First-principles data

Compound	Symmetry	System	Functional	E_form [eV]
Ga3In5N8	Pm	neutral missing indium atom (VIn) (site 2 of 5), 32-atom supercell, referenced to the pure elements	MACE-MPA-0 (machine-learned potential)	4.85